First-principles data

r2SCAN+U gives InMnO$_6$Te (Pc) an effective mass m$_n$* for electrons 11° away from the a axis of 2.0 m0, a b-axis electron effective mass of 2.0 m0 and an effective electron mass at 11° to the ab-plane normal of 3.6 m0.
r2SCAN+rVV10 predicts that Cl$_8$Pb$_2$TlY (P2/m) has a b-axis electron effective mass of 0.41 m0, an effective electron mass at 3° to the ab-plane normal of 1.4 m0 and an effective mass m$_n$* for electrons 3° away from the a axis of 4.4 m0.